Calculated properties

- Na4WSe4S (P-1): DFT (r2SCAN) E_f -1.0 eV/atom
- AgAlTi₂O₆ (P2₁/m, no. 11): DFT (r2SCAN) E_f -2.8 eV/atom
- Co4NiIr5 (P2/m): DFT (r2SCAN) E_f 0.0 eV/atom
- Ti₈Fe₁₆AlSi₇ (Fm3̄m, no. 225): DFT (r2SCAN) E_f -0.5 eV/atom
- RhSiSb (P2₁, no. 4): r²SCAN+rVV10 E_f -0.5 eV/atom
- Bi₃NiO₆ (P1̄, no. 2): r²SCAN+U+rVV10 E_f -1.2 eV/atom
- Ca₂PbSnTeSe₃ (Pmmm, no. 47): r²SCAN+rVV10 E_f -1.3 eV/atom
- diphosphorus triselenide (P₂Se₃) (P2₁/c, no. 14), no spin: r²SCAN+rVV10 E_f -0.1 eV/atom